Computed values

* La2YMnO6 (No. 14): a learned potential, on a structure that the potential relaxed and DFT didn't V_MLIP (MLIP-relaxed geometry, not DFT-relaxed) 13.79 Å³ per atom, E_f (MLIP energy and geometry, not DFT-relaxed) -3.418 eV per atom, ΔE_MLIP vs. competing phases (MLIP-relaxed, not DFT-relaxed) 28 meV atom⁻¹